DFT results

Calculations on the H interstitial at the SiO2/Si0.75Ge0.25(110) interface (Si0.75Ge0.25 strained to Si) (0.4 Å into the amorphous SiO2 from interface 1, bonded to 1 Si at charge +1, bonded to 1 Si at charge -1) with TASK (remark: one site in one model; one charge is only metastable; its rebonding leaves an atom further out short of a bond; the same calculation in HSE06 missed its lab check) yield a 0/-1 trap level above the Si0.75Ge0.25 valence band edge of -0.34 eV.